Calculated properties

An O atom (neighbours Ga at 1.92 Å (which has 4 O), Zn at 2.03 Å (4 O), Zn at 2.07 Å (3 O), In at 2.12 Å (5 O); 2.48 Å from the defect) at an O vacancy (charge 0; the missing O was bonded to 2 In and 1 Zn; nearest metals Zn at 1.7 Å, In at 1.9 Å, In at 2.4 Å, Zn at 2.9 Å and Zn at 3.1 Å) in a-InGaZnO₄ (cooling rate 270 K/ps) was studied in r²SCAN with half a core hole (remark: such values missed their lab check; a learned potential made the glass), where its O K-edge NEXAFS onset shift referenced to the same atom without the defect equals -0.60 eV and its O K-edge NEXAFS centroid shift referenced to the same atom without the defect equals -0.35 eV.